{"formula": "Ga7S10", "sg": "R32, #155", "xc": "r2SCAN meta-GGA", "mean Ga on-site force constant [N/m]": 180, "mean S on-site force constant [N/m]": 151}
{"formula": "AlB2LiO5", "sg": "C2/c, #15", "xc": "r2SCAN meta-GGA", "mean Li on-site force constant [N/m]": 62, "mean Al on-site force constant [N/m]": 473, "mean B on-site force constant [N/m]": 668, "mean O on-site force constant [N/m]": 411}
{"formula": "Ca2Co3O8", "sg": "P-1", "xc": "r2SCAN+U", "mean Ca on-site force constant [N/m]": 146, "mean Co on-site force constant [N/m]": 522, "mean O on-site force constant [N/m]": 237}
{"formula": "Ba2La2O5", "sg": "Pnma", "xc": "r2SCAN meta-GGA", "mean Ba on-site force constant [N/m]": 92, "mean La on-site force constant [N/m]": 198, "mean O on-site force constant [N/m]": 94}
{"formula": "Al2Ca3O12Si3 garnet", "xc": "r2SCAN meta-GGA", "mean Ca on-site force constant [N/m]": 179, "mean Al on-site force constant [N/m]": 284, "mean Si on-site force constant [N/m]": 700, "mean O on-site force constant [N/m]": 301}
{"formula": "Au2KO4", "sg": "I41/a, #88", "xc": "r2SCAN meta-GGA", "mean K on-site force constant [N/m]": 39, "mean Au on-site force constant [N/m]": 488, "mean O on-site force constant [N/m]": 212}
{"formula": "KMoSbO5", "sg": "P21/c", "xc": "r2SCAN meta-GGA", "mean K on-site force constant [N/m]": 42, "mean Mo on-site force constant [N/m]": 966, "mean Sb on-site force constant [N/m]": 290, "mean O on-site force constant [N/m]": 238}
{"formula": "Ca2OP2Sr2", "sg": "I4/mmm, #139", "xc": "r2SCAN meta-GGA", "mean Sr on-site force constant [N/m]": 67, "mean Ca on-site force constant [N/m]": 118, "mean P on-site force constant [N/m]": 76, "mean O on-site force constant [N/m]": 131}
{"formula": "Mn2O6V", "sg": "P42/mnm, #136", "xc": "r2SCAN+U", "mean Mn on-site force constant [N/m]": 405, "mean V on-site force constant [N/m]": 321, "mean O on-site force constant [N/m]": 234}
{"formula": "N2SiZr4", "sg": "Cmcm, #63", "xc": "r2SCAN meta-GGA", "mean Zr on-site force constant [N/m]": 212, "mean Si on-site force constant [N/m]": 171, "mean N on-site force constant [N/m]": 168}
{"formula": "GeMnSr", "sg": "P4/nmm, #129", "xc": "r2SCAN+rVV10", "mean Sr on-site force constant [N/m]": 72, "mean Mn on-site force constant [N/m]": 90, "mean Ge on-site force constant [N/m]": 98}
{"formula": "Pr2Zr2O7", "sg": "Fd-3m", "xc": "r2SCAN meta-GGA", "mean Pr on-site force constant [N/m]": 182, "mean Zr on-site force constant [N/m]": 326, "mean O on-site force constant [N/m]": 177}
{"formula": "Y2TeSe2", "sg": "Immm", "xc": "r2SCAN+rVV10", "mean Y on-site force constant [N/m]": 117, "mean Te on-site force constant [N/m]": 82, "mean Se on-site force constant [N/m]": 101}
{"formula": "GeIn2Te", "sg": "I-42d, #122", "xc": "r2SCAN+rVV10", "mean In on-site force constant [N/m]": 108, "mean Ge on-site force constant [N/m]": 153, "mean Te on-site force constant [N/m]": 89}
{"formula": "BeF4H4LiN", "sg": "Pna21, #33", "xc": "r2SCAN meta-GGA", "mean Li on-site force constant [N/m]": 94, "mean Be on-site force constant [N/m]": 307, "mean N on-site force constant [N/m]": 1055, "mean H on-site force constant [N/m]": 267, "mean F on-site force constant [N/m]": 134}
{"formula": "CdI2-type I2Mg", "xc": "r2SCAN+rVV10", "mean Mg on-site force constant [N/m]": 57, "mean I on-site force constant [N/m]": 57}
{"formula": "CoRu", "sg": "Pmma, #51", "xc": "r2SCAN meta-GGA", "mean Co on-site force constant [N/m]": 155, "mean Ru on-site force constant [N/m]": 216}
{"formula": "HfNiSi", "sg": "Pnma, #62", "xc": "r2SCAN meta-GGA", "mean Hf on-site force constant [N/m]": 212, "mean Ni on-site force constant [N/m]": 140, "mean Si on-site force constant [N/m]": 214}
{"formula": "HfInMnS3", "sg": "Cmcm, #63", "xc": "r2SCAN meta-GGA", "mean Mn on-site force constant [N/m]": 93, "mean In on-site force constant [N/m]": 20, "mean Hf on-site force constant [N/m]": 144, "mean S on-site force constant [N/m]": 124}
{"formula": "As4Ca5P4", "sg": "C2/m, #12", "xc": "r2SCAN meta-GGA", "mean Ca on-site force constant [N/m]": 74, "mean As on-site force constant [N/m]": 120, "mean P on-site force constant [N/m]": 175}
{"formula": "HoPtSn", "sg": "P-62m, #189", "xc": "r2SCAN meta-GGA", "mean Ho on-site force constant [N/m]": 104, "mean Pt on-site force constant [N/m]": 113, "mean Sn on-site force constant [N/m]": 141}
{"formula": "BiTaF8", "sg": "P21/m", "xc": "r2SCAN+rVV10", "mean Bi on-site force constant [N/m]": 217, "mean Ta on-site force constant [N/m]": 729, "mean F on-site force constant [N/m]": 141}
{"formula": "double perovskite MoNiO6Sr2", "sg": "I4/m, #87", "xc": "r2SCAN+U", "mean Sr on-site force constant [N/m]": 98, "mean Ni on-site force constant [N/m]": 196, "mean Mo on-site force constant [N/m]": 580, "mean O on-site force constant [N/m]": 197}
{"formula": "CaAlSiH", "sg": "P3m1", "xc": "r2SCAN meta-GGA", "mean Ca on-site force constant [N/m]": 58, "mean Al on-site force constant [N/m]": 170, "mean Si on-site force constant [N/m]": 149, "mean H on-site force constant [N/m]": 59}